Simulation summary

Within r²SCAN+U, MoTiMn2O6 [R3] (remark: the magnetic order is undecided) is found to have a magnetization M of 0.00 μ_B/atom.

Within r²SCAN+rVV10, Li2GeF6 [P-31m] is found to have a magnetization M of 0.00 μ_B/atom.

Within GGA-PBE, TaHfScO6 [Cc] is found to have a magnetization M of 0.00 μ_B/atom.

Within r²SCAN+rVV10, AuRbTe2 [P4/mbm] is found to have a magnetization M of 0.00 μ_B/atom.